## RhAgTl2H6 (space group P-3m1)
GW (G0W0 from HSE06) results
calculated minimum vertical band gap: 2.993 eV